Computed values

Q: What does r2SCAN give for interstitial O in amorphous In-Ga-Zn oxide (In:Ga:Zn = 1:4:1) (at a site where it rests at charge 0 as a peroxide ion, with O bonded to Ga at 1.92 Å, Ga at 1.95 Å, and O bonded to Ga at 2.03 Å, Zn at 2.06 Å, Fermi level at the conduction band minimum, against ½O2) (remark: a learned potential made the glass; not checked against measurements, and a related check on crystals missed; a single hole may be bound too weakly; one site in one model)?
A: The formation energy (charge -1) is -0.04 eV.

Q: What does RPBE//r²SCAN+rVV10 give for the reaction Sc* + F* + HI(g) → ScI* + HF(g) at a top Sc atom (originally bonded to 5 F) on fivefold site on the (100) surface of ScF3 (1.62 nm² cell) (remark: not checked against measurements)?
A: The reaction energy of the ligand's uptake is 0.36 eV.

Q: What does PBEsol ΔSCF on r²SCAN+rVV10 geometries give for a Co atom (bonded to 3 C and N, and to 2 Al and Ru of the surface) of intact adsorbed Co(CO)3(NO) on pristine RuAl (110) facet (coverage 1.00 per nm²) (remark: not checked against measurements; at best metastable, as a reacted form is lower; less sure for a transition metal in a compound)?
A: The core-level Co 2p3/2 binding-energy shift (relative to Co bonded to N and 3 C in gaseous Co(CO)3(NO), after adding the adsorbate-free surface's work function) is -3.85 eV.

Task: estimate the ωB97M-V/SMD//B3LYP-D4 result for the cleavage of the Si–O bond in the Zr silicate model cluster Si(OH)3-OZr(OH)3 by aqueous HF in the presence of H3O⁺ (3 further explicit waters, etchant at 1 mol/L, its parts already together, associative path) (remark: this method missed its lab check; the metal has fewer neighbors than in many solids, so may react far more easily than its film; the metal may hold too few waters; forms with a further bridge, which can be much lower, were left out).
Answer: Gibbs energy barrier at 25 °C (largest rise from the reactants or any minimum reached first) 48.4 kJ/mol and log10 of the Eyring rate per bond in s⁻¹ (25 °C, 1 mol/L of preassociated etchant) 4.3

Task: estimate the LAK on r²SCAN geometries result for an In atom (bonded to 6 O; to 5 O without the defect; 3.05 Å from the defect) at an O vacancy holding one H (charge -1; as H on metal; the missing O was bonded to 3 In and 1 Zn; nearest metals In at 1.7 Å, Zn at 2.0 Å, Zn at 2.2 Å, Zn at 2.7 Å and Zn at 3.0 Å) in amorphous ternary oxide containing indium and zinc in a mole ratio of 1 to 3 (remark: such values missed their lab check, which had only other elements; a learned potential made the glass; it may ionize in a larger cell; metals trap two of the electrons, and in HSE06 such forms are almost never as stable as charge +1).
Answer: quadrupole coupling C_Q of ¹¹⁵In 269 MHz

Task: estimate the harmonic transition-state theory on r²SCAN+rVV10//rev-vdW-DF2 result for the reaction RhCl(CO)* → RhCl* + CO* on Rh(111) precovered with 6.0 CO per nm² (1.01 nm² cell) (remark: the same calculation in rev-vdW-DF2 missed its lab check on clean surfaces' barriers; only an estimate, as no saddle converged; the slab's lower magnetic state isn't used; may be too fast, as any rise to the separated fragments isn't counted).
Answer: log10 of the forward rate constant in s⁻¹ (200 °C) 4.5, log10 of the forward rate constant in s⁻¹ (300 °C) 6.0 and log10 of the forward rate constant in s⁻¹ (400 °C) 7.1

Task: estimate the RPBE//r²SCAN+rVV10 result for the reaction SiH4(g) + Cl* → H* + SiH3Cl(g) (exchange with a surface group; the two bonds swap partners) at a surface Ge atom next to Ge on Cl-covered Si(001)-2×1 (2.36 nm² cell) (remark: not checked against measurements; a higher saddle may lie on the way; includes a rearrangement after desorption; other bonds change too; the saddle covers only a later part of the step).
Answer: overall barrier (largest rise from any state to a later one, desorption included) 2.07 eV

Q: What does HSE06 give for an N dangling bond (backed by two Si) near the interface of Si3N4 on the polar faces of Al0.25Ga0.75N (3.4 Å into the amorphous Si3N4 from interface 2, the N face, (000-1), of Al0.25Ga0.75N against Si3N4, Fermi level at the VBM of Al0.25Ga0.75N, against H2 molecules) (remark: one site in one model; not checked against measurements)?
A: The formation energy from the H-passivated site (charge 0) is 2.15 eV and the formation energy from the H-passivated site (charge -1) is 4.11 eV.

Q: What does optB88-vdW//rev-vdW-DF2 give for the reaction Ru(tmm)(CO)3(g) + 4 HCOOH(g) → Ru(s) + 11 CO(g) + 7 H2(g) (tmm: trimethylenemethane) (remark: this method missed its lab check, putting depositions too far uphill)?
A: The electronic reaction energy is 11.39 eV, the reaction free energy with each gas at 1 bar (200 °C) is 0.83 eV, the reaction free energy with each gas at 1 bar (300 °C) is -0.97 eV and the reaction free energy with each gas at 1 bar (400 °C) is -2.77 eV.

Q: What does r2SCAN give for an O atom (bonded to 1 In, 1 Ga and 2 Zn; 3.68 Å from the defect) at interstitial H (charge +1; as a hydroxyl; nearest metals Zn at 2.5 Å, Zn at 2.5 Å, In at 2.6 Å, In at 2.8 Å and In at 3.1 Å) in amorphous InGaZnO4 (remark: not checked against measurements; a learned potential made the glass; includes a lasting rearrangement of the glass; without the cell's charged background, about 0.2 eV higher per unit of positive charge; with the core hole its sign may differ)?
A: The initial-state O 1s binding-energy shift (relative to its element's mean in the defect-free film) is 0.22 eV and the initial-state O 1s binding-energy shift (relative to the same atom without the defect) is 0.13 eV.

Task: estimate the r2SCAN result for a Zn atom (bonded to 4 O at 1.95 to 2.06 Å) in a-InGaZnO (In:Ga:Zn = 2:1:1) (defect-free, quenched sample 3) (remark: such values missed their lab check; a learned potential made the glass).
Answer: quadrupole coupling C_Q of ⁶⁷Zn -19.6 MHz and field-gradient asymmetry η 0.86

Task: estimate the r2SCAN result for polar orthorhombic (Pca21) ZrO2 with Y on 6.25% of the cation sites and compensating vacancies on 1.56% of the O sites (stress-free, one quasi-random Zr30Y2O63 cell, lowest unconstrained path found for polarization reversal in 32 formula units) (remark: not checked against measurements).
Answer: switching barrier 27.8 meV per formula unit